formation of Hacac* and Rh(acac)* from Rh(acac)2* and H* on Rh(100), Hacac: acetylacetone (enol), acac: acetylacetonate; harmonic transition-state theory on rev-vdW-DF2 (remark: this method missed its lab check on barriers; the saddle is only one stage's, and another may be higher; DFT didn't follow the whole path); log10(kf/s⁻¹) at 200 °C, per site at unit coverages: 2.5; log10(kf/s⁻¹) at 300 °C, per site at unit coverages: 4.4; log10(kf/s⁻¹) at 400 °C, per site at unit coverages: 5.7; base-10 logarithm of the per-site reverse rate constant in s⁻¹ at 300 °C and unit coverages: 3.4
non-crystalline In–Ga–Zn oxide with [In]:[Ga]:[Zn] = 5:1:3, In atom (neighbours O at 2.06, 2.09, 2.15 and 2.19 Å; H at 1.84 Å; nearest metal Zn at 3.15 Å; 1.84 Å from the defect) at an O vacancy holding two H (charge 0; as two H on metals; the missing O was bonded to 2 In and 2 Zn; nearest metals In at 2.1 Å, Zn at 2.3 Å, In at 2.4 Å, Zn at 2.6 Å and Zn at 3.7 Å); LAK ΔSCF on r2SCAN geometries (remark: not checked against measurements; a learned potential made the glass); In 3d core-level binding energy shift relative to the In average in the defect-free film: -0.16 eV